First-principles data

Within r2SCAN, CoAl (Pm3̄m, No. 221) (stretched along [100] with all other stress components relaxed to a constant 4 GPa hydrostatic pressure, stress and strain in excess of their hydrostatic values) (remark: run without spin, though a magnetic state lies lower at the highest stress) is found to have a strain enthalpy (at 15% tensile strain) of 126.5 meV/atom, a strain enthalpy (at 17.5% tensile strain) of 159.7 meV/atom, a strain enthalpy (at 20% tensile strain) of 193.4 meV/atom, a strain enthalpy (at 22.5% tensile strain) of 228.0 meV/atom and a strain enthalpy (at 25% tensile strain) of 263.8 meV/atom.
AlAs (F4̄3m, No. 216) (stretched along [100] with all other stress components relaxed to a constant 8 GPa hydrostatic pressure, stress and strain in excess of their hydrostatic values) was studied in r2SCAN, where its strain enthalpy (at 15% tensile strain) equals 139.4 meV/atom, its strain enthalpy (at 17.5% tensile strain) equals 192.6 meV/atom and its strain enthalpy (at 20% tensile strain) equals 254.6 meV/atom.